DFT results

Q: What does r²SCAN+rVV10 give for Pd(111) + 1.3 O/nm² (adsorbed on the bare surface) (0.79 nm² cell) (remark: from a provisional projection; its electronic state is in doubt; r2SCAN+rVV10's magnetism here may be an artefact)?
A: The mean O–Pd pair ICOHP at the fcc adsorption site (added O coordinated by 3 Pd) is -3.07 eV and the average O-Pd bond order (ICOBI) for added O at an fcc hollow site bonded to 3 Pd is 0.42.